Calculated properties

Crystal	Space group	System	Functional	Remark	Result
BH2 on Ir(111) with 2.5 Me-amd nm⁻² preadsorbed	-	1.61 nm² cell, Me-amd: N,N'-dimethylacetamidinate	rev-vdW-DF2	-	nearest-neighbour B_ads–Ir_surf distance 2.05 Å; nearest-neighbour H_ads–Ir_surf distance 1.80 Å; max. B-H bond length (adsorbate) 1.35 Å
hydroxyl-covered (0001) face of alpha-Al2O3 with 15.3 bridged OH groups/nm²	-	band of the bend of CH bonded to two C and Ru (mixed with the C-C stretch of CH bonded to two C and Ru; wag of CH2 bonded to two C; the highest in wavenumber of 7 such; 2 modes per cell) at the reacting site after the step Ru(chd)(CO)3 → Ru(chd)(CO)2* + CO (chd = 1,3-cyclohexadiene), cell area 1.4 nm²	DFT-PBEsol	not checked against measurements; the product may have lower forms	absolute IR intensity A per cell (E-field perpendicular to the surface) 3.6 km/mol
an O vacancy with added S near the interface of Al2O3 on cation-terminated In0.5Ga0.5As(001)	-	0.1 Å into the In0.5Ga0.5As from interface 1, the upper cation-terminated (001) face of In0.5Ga0.5As against Al2O3	HISS	one site in one model; includes a wider rearrangement of the stack; not checked against measurements	binding energy E_b referenced to an isolated S atom, positive for a bound state, with the defect charge unchanged at 0 3.58 eV; energy released on binding a free S atom when E_F lies at the top of the In0.5Ga0.5As valence band 3.58 eV; BE w.r.t. free S atom (positive = bound, midgap E_F in In0.5Ga0.5As) 3.58 eV; E_b vs. free S atom (E_F = E_c of In0.5Ga0.5As, > 0 if bound) 3.58 eV
surface reaction SiCl4* → SiCl3* + Cl* over MnP-structured RhSi(011), Si-terminated, axes b < a < c, with a preadsorbed F density of 10.1 per nm²	-	surface cell area 1.58 nm²	optB88-vdW//rev-vdW-DF2	the same calculation in rev-vdW-DF2 missed its lab check on clean surfaces' barriers; the surface itself rearranges; the layer rearranges into a lower form than its reference; the layer has a lower arrangement that the search missed; the saddle has no imaginary mode on a rigid slab; counts from the reactant's rearranged layer; the top may be too high, as its layer is in a higher form than the reactant's; may include a further rebuilding of the surface; the saddle is mainly another motion than the bond's breaking	activation energy from the adsorbed reactant 2.06 eV
gadolinium-doped HfO2 in the polar Pca2_1 phase, Gd on 6.25% of cation sites with compensating V_O on 1.56% of O sites	-	Hf30Gd2O63 SQS (one configuration), (001) film strained biaxially by 0%, collective polarization reversal, o-t-o path	HSE06 on r2SCAN+rVV10 geometries	4f levels left out	calculated E_gap (at the transition state) 5.26 eV
GaAs	-	nearest-neighbor V_Ga–Si_Ga pair, charge -1, spin 1/2, about C1 symmetry, nucleus: As with 4 Ga at 2.46 to 2.50 Å, 4.08 Å from the atom with the most spin	r2SCAN on HSE06 geometries	the isotropic part lacks core polarization; in a test radical the isotropic part was over 25% off the all-electron value	isotropic part of the ⁷⁵As hyperfine interaction 27.7 MHz; ⁷⁵As anisotropic hyperfine constant b (A∥ = a + 2b) 18.1 MHz
a-InGaZnO (In:Ga:Zn = 2:1:1)	-	Zn atom (neighbours O at 1.99, 2.02, 2.04, 2.05 and 2.15 Å; nearest metal Ga at 2.75 Å), quenched sample no. 8, free of defects	r2SCAN ΔSCF	not checked against measurements; a learned potential made the glass	E_B(Zn 2p) − ⟨E_B(Zn 2p, defect-free film)⟩ -0.57 eV
rutile SnO2	P42/mnm	N on O's site next to Zn on Sn's site, charge -2, spin 1/2, about C2v symmetry, nucleus: O with 3 Sn at 2.02 to 2.10 Å, 2.7 Å from the atom with the most spin	PBEsol on HSE06 geometries	-	¹⁷O Fermi contact term 9.13 MHz; ¹⁷O anisotropic hfi parameter (A∥ − a)/2 -1.86 MHz; C_Q(¹⁷O) 5.86 MHz; spin density integrated over the atom's Voronoi cell 0.004 electrons